Simulation summary

Formula & Space group & System & Method & Remark & Magnetic moment [μB/atom] \\
\hline
tetragonal V2CrCo & P4/mmm & - & DFT (LDA) & - & 0.00 \\
rhombohedral Ru3Rh3Co & R3m & (11-20) slab, 6.6 Å thick film & DFT (r2SCAN) & - & 0.50 \\
tetragonal FeBiO4 & I41md & (110) slab, 4.8 Å thick film & DFT-PBEsol & - & 0.50 \\
orthorhombic GdTiO3 & - & (100) slab, 5.6 Å thick film & DFT (r2SCAN) & - & 1.60 \\
tetragonal Ti2ZrCoRh2 & I4mm & - & DFT (r2SCAN) & - & 0.10 \\
monoclinic MnPdO4 & C2/m & sheet, 1-layer-thick film & hybrid DFT (HSE06) & not the ground state & 0.50 \\
RhCo4Ga5 & P4/mmm & (110) surface, 4.1 Å film & DFT (r2SCAN) & - & 0.61 \\
TiTaO4 & - & (010) film, thickness ≈ 11 Å, indices referred to the ordered cell, Se substituted for the outermost O & DFT-PBEsol & - & 0.17 \\
MnFe2Ge & - & (110) film, about 8 Å thick, with Co for the outermost Fe & AM05 & - & 1.44 \\
TiPtCo2 & P21/m & - & DFT-PBEsol & - & 0.45 \\
monoclinic Fe3CuSb4Te4 & Pm & - & SOGGA & not the ground state & 0.57 \\
MoInO4 & Cmmm & (010) surface, 6.8 Å film & DFT-PBEsol & doubtful: the cell isn't fully relaxed & 0.11 \\
tetragonal Hf2Co2Au & P4/mbm & (100) slab, 3.5 Å thick film & DFT-PBEsol & - & 0.21 \\
LaCo2AsN & Cmcm & (100) surface, 7.5 Å film & r2SCAN+rVV10 & - & 0.46 \\
trigonal BaCo2F6 & P-31m & (11-20) slab, 10.6 Å thick film & HISS & - & 0.67 \\
rhombohedral WCo & R-3m & (11-20) slab, 8.0 Å thick film & MS0 & - & 0.73 \\
Ti6Bi2N & - & (0001) film, thickness ≈ 14 Å, indices referred to the ordered cell, Sb substituted for the outermost Bi & DFT (LDA) & - & 0.00 \\
Rh2Co & - & (0001) film, ~13 Å thick ({111} of the parent cubic lattice), outermost Rh replaced by Ru & DFT (r2SCAN) & - & 0.57 \\
orthorhombic CrMn2C & Cmcm & (110) slab, 10.1 Å thick film & DFT (r2SCAN) & doubtful & 0.90 \\
tetragonal V2CoRu & P4/mmm & - & DFT-PBEsol & - & 0.60 \\
L21 ZrCo2Al & - & (110) slab, 10.6 Å thick film & DFT (LDA) & - & 0.00 \\
UV2O6 & P-31m & - & OFR2 & - & 0.44 \\
Mn2Zn5 & - & (001) film, ~10 Å thick ({11-23} of the parent hexagonal lattice), outermost Mn replaced by Ni & DFT-PBEsol & - & 0.57 \\
MoFeRhNi & I-4m2 & (100) surface, 9.1 Å film & DFT-PBEsol & - & 0.55 \\